crystal  symmetry  case  method  remark  result
In3Ga5As8  P3m1  -  N12-SX  -  computed smallest direct gap 0.689 eV
CsPbInCl6  P312  -2.4% uniaxial deformation along [11-20]  HSE06  doubtful: two programs disagree under PBEsol  lattice constant c 7.589 Å
ordered K0.5Li0.5NbO3  R3  -  AM05  doubtful  mean electron mass 0.84 m_e
MnRh2Ti  Fm-3m  with the lattice vectors of MnRh2Ga  r²SCAN  -  mean distance to the nearest neighbour 2.607 Å; mean distance from the Ti site to its 8 nearest neighbours 2.607 Å
InAl2P2Sb  Cm  -  TASK  doubtful  mean electron mass 0.37 m_e
La3AlO  Pm-3m  sheared by +1.12% between the [110] and [001] axes  r²SCAN  -  mean distance to the nearest neighbour 2.725 Å; shortest distance from O to its first shell of neighbours 2.519 Å; longest distance from O to its first shell of neighbours 2.519 Å
HfMoSe2Te2  P-6m2  -  BEEF-vdW  -  volume 26.3 Å³/atom
BaSrCa2Zn  P4/mmm  -  rMS-RPBEl  -  volume 47.5 Å³/atom
Hf2Zr2CN3  Pmm2  -  PBEsol  without LO-TO splitting  top optical phonon 606 cm-1
HfZrCN  Pmma  -  OFR2  -  energy of formation -1.43 eV/atom
Co2PtNiAlSi  I212121  -  LAK  -  density of states within about 0.4 eV of the Fermi level 0.757 states/eV per atom
LiTiPtGa  F-43m  -  MACE-MPA-0 (machine-learned potential)  -  bulk modulus 149 GPa
AgCd2GaTe4  I-42m  (001) in-plane biaxial strain of +1%, no out-of-plane cell relaxation  PBEsol  -  energy relative to the unstrained cell 1.872 meV/atom; mean in-plane stress, positive in tension 0.917 GPa
MgSi  Pnma  -  PET-OMat-S (machine-learned potential)  -  volume 19.0 Å³/atom
TeAsF  P3m1  -  r2SCAN+D3(BJ)  -  volume 20.8 Å³/atom
CaBi2HfO6  R3  -3.6% biaxial strain parallel to (0001)  MN15  -  computed band gap 5.86 eV
BaLaCuO4  I4mm  -  LAK  -  computed band gap 0.00 eV
B2PAs  Pmc21  +1.2% biaxial strain parallel to (001)  GFN1-xTB (tight binding)  -  volume 12.8 Å³/atom
Ta3W  Immm  -  HSE06  -  density of states within about 0.2 eV of the Fermi level 0.737 states/eV per atom; mean Fermi velocity 5.831 10⁵ m/s
Cu2InCoSe4  I-42m  -  PET-OMat-S (machine-learned potential)  -  lowest optical phonon at the zone centre (negative if imaginary) 66.63 cm⁻¹
MgBeZn2Se4  P3m1  -  r2SCAN+D3(BJ)-ATM  -  lowest optical phonon at the zone centre (negative if imaginary) 43.06 cm⁻¹; mean electronic relative permittivity 5.557; long-wavelength refractive index (mean over directions) 2.357; birefringence (extraordinary less ordinary index) 0.010
sinoite (Si2N2O)  -  -  PET-OMAD-S (machine-learned potential)  -  bulk modulus 126 GPa
Ba2CrVSO5  I4mm  -  PBEsol  not the ground state  lowest optical phonon at the zone centre (negative if imaginary) -179.8 cm⁻¹
LiSrCuCl3F3  P1  -  TM  not the ground state  net moment 0.22 μB/atom
Pb3Ge2Sn  Imm2  -  revTPSS  doubtful: it includes the strain energy of another functional's geometry  energy of formation 0.32 eV/atom
double perovskite Ba2MnWO6  Fm-3m  -  PBEsol+U+SOC  not the ground state  net moment 0.50 μB/atom
Ta2Pb  I4/mmm  -1.2% biaxial strain in the (110) plane  HSE06  without LO-TO splitting  top optical phonon 172 cm-1
delafossite AgAlO2  R-3m  +1.5% biaxial strain parallel to (10-10)  PET-MAD-S 1.6 (machine-learned potential)  -  energy relative to the unstrained cell 6.123 meV/atom; mean in-plane stress, positive in tension 5.725 GPa
KHS  P21/m  +1.2% biaxial strain parallel to (001)  LDA  doubtful: it relaxed to a cell whose proportions differ from the given one's by over 8%  volume 21.0 Å³/atom
RbAsS2  Cc  -  LDA  -  bulk modulus 17 GPa
ScPdCuGe2  I-4m2  -  HSE03  -  density of states within about 0.2 eV of the Fermi level 0.294 states/eV per atom
La6InAgZn4  I4/mmm  +2.4% uniaxial deformation along [001]  PBEsol  -  volume 26.2 Å³/atom